Computed values

r2SCAN gives V9Mo2 (C2/m) a modulus of rigidity of 39.0 GPa, a modulus of elasticity in tension of 110 GPa, a Poisson's ratio ν of 0.41, a density of 7.19 g/cm^3, an incompressibility K of 196 GPa and a universal anisotropy index A^U of 2.3.
r2SCAN shifted to the HSE06 gap gives Tl2MgNp3O12 (C2/m) a theoretical optical absorption onset relative to Eg of 0.07 eV, an optical absorption edge at 10 μm⁻¹ (direct transitions only) of 3.98 eV, a direct optical absorption coefficient α at λ = 589 nm of 0.00 per μm and a theoretical maximum power conversion efficiency of a 0.5 μm thick solar cell from direct absorption of 3.0 %.
r2SCAN+U+rVV10 shifted to the HSE06 gap predicts that Ra2MnBr6 (P2_1/c) has an optical absorption edge at 1 μm⁻¹ (direct transitions only) of 5.10 eV, a theoretical optical absorption onset relative to Eg of 0.28 eV, an optical absorption edge at 10 μm⁻¹ (direct transitions only) of 5.77 eV, a direct optical absorption coefficient α at λ = 589 nm of 0.00 per μm and a theoretical maximum power conversion efficiency of a 0.5 μm thick solar cell from direct absorption of 0.0 %.
r2SCAN predicts that Li2PdP2O7 (Imma) has an energy above the convex hull of 7 meV/atom, an atomization energy per atom of 4.97 eV atom⁻¹ and a density of 3.27 g/cm^3.